Formula & Functional & Charge on Ir in the first product from Hirshfeld population analysis [e] & Length of the newly formed Cl–H bond in the second product [Å] & Cl–H Mayer bond order in the second product (new bond) & Hirshfeld atomic charge of Cl in the second reaction product [e] \\
\hline
formation of Ir(PF$_{3}$)$_{4}$ and HCl from IrH(PF$_{3}$)$_{4}$ and a free Cl atom via gas-phase abstraction & ωB97X-D3(BJ) & -0.24 & 1.28 & 0.99 & -0.13 \\